First-principles data

Task: estimate the ωB97X-D3(BJ) result for the product complex of the gas-phase ligand exchange Al(CH3CH(CH3)O)(CH3)2 + SiCl(CH3)3 → Al(CH3)2Cl + Si(CH3)3(OCH(CH3)2) (singlet).
Answer: Si–O distance (bond formed in the reaction) 1.73 angstrom and bond order (Mayer) of the Si–O bond formed on going from reactants to products 0.83